Simulation summary

HSE06-D3(BJ)//r2SCAN+rVV10 run on amorphous SiO2 surface bearing 4.1 OH groups per nm², HfCl4 adsorbed on a full inhibitor layer of butyltrihydroxysilane (bound by Si(nBu)(OH)3 + H* → SiC4H11O2* + H2O; 2.8 per nm²), less one molecule per cell,, 1.45 nm² supercell (remark: not checked against measurements; one patch of a glass that a learned potential made; the slab has a lower form) finished: molecular adsorption energy (negative if bound) = -1.75 eV
r2SCAN+rVV10 run on bare Ru(0001), tetrakis(tert-butoxo)hafnium adsorbed on a full inhibitor layer of acetylacetone (enol) (bound by Hacac → C5H7O2* + ½ H2; 2.5 per nm²), 1.57 nm² cell (remark: not checked against measurements) finished: molecular adsorption energy (negative if bound) = -1.21 eV
RPBE//r2SCAN+rVV10 run on clean W(110), isopropanol adsorbed, 1.13 nm² supercell (remark: not checked against measurements) finished: molecular adsorption energy (negative if bound) = -0.28 eV
r2SCAN+rVV10 run on amorphous Si3N4 with 4.3 NH2 and 4.3 NH per nm², RuO4 adsorbed on a full inhibitor layer of HCOOH (bound by HCOOH + NH2* → CHO2* + NH3; 4.3 per nm²), less one molecule per cell,, 1.16 nm² cell (remark: not checked against measurements; one patch of a glass that a learned potential made; the slab has a lower form) finished: molecular adsorption energy (negative if bound) = -0.67 eV